Computed values

bare β-Si3N4(0001), C atom (bonded to 3 H and C; C-C 1.53 Å) of intact adsorbed GaEt3, coverage 0.67 per nm² by r2SCAN+rVV10 (remark: the surface is metastable, as it has a lower form; partly dissociated, with a bond stretched by over 18%; at best metastable, as a reacted form is lower) => d(C–H) 1.09 Å, perpendicular height above the outermost heavy atom of the adsorbate-free substrate 2.7 Å